At the r2SCAN+U level, Mg<sub>2</sub>VO<sub>4</sub> (I4<sub>1</sub>/amd, tetragonal) (remark: the magnetic order is undecided) shows a magnetic moment of 0.14 μB per atom.